DFT results

compound  space group  experimental value  method  result
NH2BrO4  P1  -  r2SCAN+D4  theoretical minimum direct band gap 3.84 eV
rubidium potassium chloride (RbK₄Cl₅)  C2/m  -  r2SCAN+rVV10  magnetic moment per atom 0.0 μB per atom
LiScTl  P-6m2  -  DFT (r2SCAN)  magnetic moment per atom 0.1 μB per atom
lithium rhodium sulfide (LiRhS₂)  P3̄m1  -  DFT (r2SCAN)  magnetic moment per atom 0.0 μB per atom
sodium copper iron fluoride (Na₂CuFeF₆)  Fm3̄m  -  r2SCAN+U  theoretical minimum direct band gap 0.52 eV
Lu(OH)₃ (lutetium hydroxide)  P6₃  -  r2SCAN+D4  density ρ 5.67 g/cm³
Mn(SO4)(OH)  C2/c  -  DFT-PBE  theoretical minimum direct band gap 1.11 eV
LuCo4B  P6/mmm  saturation moment per atom 0.357 μB  DFT (r2SCAN)  magnetic moment per atom 0.8 μB per atom
LaGdO₃ (lanthanum gadolinium oxide)  P3m1  -  r2SCAN, from the elastic constants  longitudinal elastic wave velocity of the polycrystalline aggregate 4.99 km/s; S-wave velocity V_S of the polycrystalline aggregate 2.36 km/s; elastic Debye temperature 301 K
scandium titanium silicide (ScTiSi)  P4/nmm  -  DFT-PBE  density ρ 3.68 g/cm³; energy of cohesion 5.35 eV/atom; total density of states (TDOS) at E_F 0.82 per eV per atom
Na3InO3  P-1  -  DFT-PBE  density ρ 3.55 g/cm³; ΔE vs. competing phases 57 meV per atom; energy of cohesion 3.54 eV/atom
NbTeBr3  P2/c  -  DD-r2SCANH with spin-orbit coupling  theoretical electronic band gap 1.9 eV
strontium iron oxide (Sr₅Fe₆O₁₈)  P6̄m2  -  DFT (r2SCAN)  V/N 12 A^3/atom
Ca5V2N6  C2/m  -  r2SCAN+rVV10  formation energy -1.3 eV/atom
Rb₂AlS₂I  Cccm  -  HSEsol  theoretical minimum direct band gap 4.54 eV; density ρ 3.32 g/cm³; ΔE vs. competing phases 52 meV per atom
Sc2Pt5In4  P3m1  -  DFT (r2SCAN)  V/N 19 A^3/atom